Computed values

Task: estimate the hybrid DFT (HSE06) result for a slab model of the (100) surface of Co3Ru2 (approx. thickness: 11 Å, orientation: {211} (parent cubic basis), substitution: Ag for outermost Ru).
Answer: density of states within about 0.2 eV of the Fermi level 0.340 states/eV per atom, spin polarisation near the Fermi level -23.31 % and largest spin moment on one atom 2.237 μB

Q: What does DFT (r2SCAN) give for a slab model of the (110) surface of ordered Cd0.5Zn0.5S (~10 Å thick ({21-30} of the parent hexagonal lattice))?
A: The ionization energy is 6.08 eV.

Task: estimate the DFT (PBEsol) result for the (100) surface of NaLiSeO4 (I-4) (5.3 Å film).
Answer: calculated band gap 4.13 eV

Q: What does DFT (r2SCAN) give for SnNiSc (F-43m, No. 216)?
A: The lattice constant a is 6.138 Å.

Q: What does rVV10 give for a 2D sheet of WO2Cl2 (tungsten dioxydichloride) (Cc, No. 9) (layer count 2)?
A: The electron affinity is 6.00 eV.

Q: What does PBEsol+DMFT give for ordered MnRu2Sb0.75As0.25 (Pm-3m, No. 221)?
A: The largest lasting moment of a d shell in the paramagnet is 3.710 μB and the largest instantaneous moment of a d shell is 3.830 μB.

Q: What does r²SCAN+D3(BJ) give for a Zn atom occupying an In lattice site (Zn_In) (next to 1 In and 3 Te) in ordered InTe0.5Se0.5 (P-6m2, No. 187) (1-in-16 replacement)?
A: The substitution energy is 0.67 eV.

Q: What does hybrid DFT (HSE06) give for the (11-20) surface of SrTiF6 (R-3m) (10.7 Å film)?
A: The electron affinity is 4.45 eV.

Task: estimate the DFT (r2SCAN) result for a (001)-oriented Nb3CN2 surface (Immm, No. 71) (film thickness 18.8 Å).
Answer: calculated band gap 0.00 eV

Q: What does DFT (r2SCAN) give for the (110) surface of Sc4CoCu3 (P4/mmm) (11.2 Å film)?
A: The density of states within about 0.2 eV of the Fermi level is 0.736 states/eV per atom, the spin polarisation near the Fermi level is 3.64 % and the largest spin moment on one atom is 1.387 μB.

Task: estimate the r²SCAN+rVV10 result for a Pb atom occupying a Ga lattice site (Pb_Ga) (site 1 of 2) in AlGaInP3 (Pm, No. 6) (1-in-4 replacement).
Answer: substitution energy 2.10 eV

Task: estimate the SevenNet-0 (machine-learned potential) result for MgCa4Te4S (Immm, No. 71).
Answer: formation energy -1.55 eV/atom

Q: What does HISS give for the (11-20) surface of RbNaPb2As2 (P3m1) (8.5 Å film)?
A: The ionization energy is 3.62 eV.

Q: What does r²SCAN+D3(BJ) give for In7VSe8 (Pm, No. 6) (middle impurity pair)?
A: The shortest distance between the two V atoms is 4.006 Å.

Q: What does DFT (r2SCAN) give for a (100)-oriented CrCoAs2 surface (Pmn2_1, No. 31) (film thickness 5.2 Å)?
A: The mean distance to the nearest neighbour is 2.380 Å, the distance between the film's outermost nuclei is 3.794 Å and the shortest distance between two atoms is 2.325 Å.

Task: estimate the MACE-MPA-0 (machine-learned potential) result for a (001)-oriented Co8W surface (I4/mmm, No. 139) (film thickness 3.5 Å).
Answer: surface energy 2.66 J/m2